First-principles data

1. NaCuTe (P4/nmm), hole carriers: HSE06 + spin-orbit coupling S at carrier concentration 1e+18 cm⁻³ and T = 600 K 542 μV/K, S at carrier concentration 1e+19 cm⁻³ and T = 600 K 350 μV/K, S at carrier concentration 1e+20 cm⁻³ and T = 600 K 190 μV/K, S at carrier concentration 1e+21 cm⁻³ and T = 600 K 82 μV/K
2. α-Na$_{2}$MgPb, hole carriers: HSE06 + spin-orbit coupling S at carrier concentration 1e+18 cm⁻³ and T = 600 K -5 μV/K, S at carrier concentration 1e+19 cm⁻³ and T = 600 K -3 μV/K, S at carrier concentration 1e+20 cm⁻³ and T = 600 K 17 μV/K, S at carrier concentration 1e+21 cm⁻³ and T = 600 K 39 μV/K
3. Ag$_{2}$SnCl$_{6}$ (R-3): r²SCAN+rVV10 Ag phonon band center 64 cm-1, Sn phonon band center 153 cm-1, Cl phonon band center 178 cm-1
4. Ba$_{2}$RuOF$_{6}$ (Cc): r2SCAN ΔH$_{f}$ -3.22 eV/atom
5. LiZnPS$_{4}$ (I-4): r2SCAN c$_{V}$(298 K) 0.637 J g⁻¹ K⁻¹
6. CuGaSnSe$_{4}$ (I-4), electron transport: HSE06 + spin-orbit coupling maximum PF/τ at 300 K 5.3 ×10¹⁰ W/(m K² s), maximum PF/τ at 600 K 18 ×10¹⁰ W/(m K² s), maximum PF/τ at 900 K 33 ×10¹⁰ W/(m K² s)
7. Cd2Zn2TeSe3 (C2): r²SCAN and r²SCAN+rVV10 high-frequency relative permittivity 6.86, lattice contribution to the static dielectric constant 3.22, refr. index 2.62, optical birefringence 0.028, reflectivity below the band gap 0.200, electronic dipole polarizability 33.6 Å³ per formula unit
8. Na$_{4}$TlIn$_{3}$O$_{8}$ (R-3m), at a temperature of 600 K: r2SCAN force from third-order IFCs as % of that from second-order IFCs at classical thermal displacements 26, four-phonon scattering as a percentage of all scattering of heat-carrying phonons 12
9. BeSiAsP (I212121), electrons: r²SCAN + spin-orbit coupling S at carrier concentration 1e+18 cm⁻³ and T = 300 K -373 μV/K, S at carrier concentration 1e+19 cm⁻³ and T = 300 K -188 μV/K, S at carrier concentration 1e+20 cm⁻³ and T = 300 K -71 μV/K, S at carrier concentration 1e+21 cm⁻³ and T = 300 K -36 μV/K
10. PtS$_{2}$ (Fd-3m): r2SCAN distance between the nearest platinum and sulfur atoms 2.39 Å
11. 8H-ZnS: r2SCAN α$_{V}$/3 at 300 K 7.1 10⁻⁶/K, mean CLTE, 300 K to 1000 K 8.0 10⁻⁶/K, mean linear CTE at 300 K (full QHA) 7.3 10⁻⁶/K, Gruneisen constant at 300 K 0.86, (∂P/∂T)_V at 300 K 1.6 MPa/K, ΔV$_{ZP}$/V$_{static}$ 0.53 % of volume; vs experimental value: ZnS (phase not stated): linear thermal expansion coefficient 6.5 10⁻⁶/K, Grüneisen parameter 0.75 (high-temperature value, thermal expansion)
12. InTeI (P2$_{1}$/c), at a temperature of 300 K: r²SCAN+rVV10 lattice contribution to the thermal conductivity along a within one grain of size 100 nm 0.35 W m-1 K-1, single-grain lattice thermal conductivity κ$_{l}$ (b axis, 100 nm grain) 0.68 W m-1 K-1, c-axis κ$_{ph}$ within one 100 nm crystallite 0.72 W m-1 K-1